Within PBEsol, K₄ZnSb₂ (R-3m, rhombohedral) (remark: doubtful) is found to have a mh* (harmonic average over directions) of 1.622 m_e.
BaTiP₂O₈ (P-3m1, trigonal) was studied in r2SCAN+D3(BJ)-ATM (remark: doubtful), where its mh* (harmonic average over directions) equals 2.028 m_e.
Within PBEsol, RbZn₂BO₃Cl₂ (R32, rhombohedral) is found to have a mh* (harmonic average over directions) of 1.965 m_e, a Hill-averaged shear modulus GH of 14.21 GPa, a Young's modulus E in the Hill approximation of 37.30 GPa, an elastic stiffness constant C11 of 92.95 GPa and an elastic stiffness constant C12 of 38.10 GPa.
Zn₂HfO₄ (Cmmm, orthorhombic) was studied in r²SCAN (remark: doubtful), where its mh* (harmonic average over directions) equals 1.703 m_e.
Within PBEsol, CsLiCdS₂ (I-4m2, tetragonal) is found to have a mh* (harmonic average over directions) of 0.696 m_e, a Hill-averaged shear modulus GH of 16.88 GPa, a Young's modulus E in the Hill approximation of 42.14 GPa, an elastic stiffness constant C11 of 63.42 GPa and an elastic stiffness constant C12 of 11.49 GPa.
Within r²SCAN, Al7NAs6 (R3) is found to have a mh* (harmonic average over directions) of 0.593 m_e.
Within TPSS, B₂NP (R3m, rhombohedral) (remark: doubtful: the gap is so narrow that the bands may be inverted) is found to have a mh* (harmonic average over directions) of 0.300 m_e.
AuPS2 (Pm) was studied in r2SCAN+D3(BJ) (remark: doubtful), where its mh* (harmonic average over directions) equals 0.820 m_e.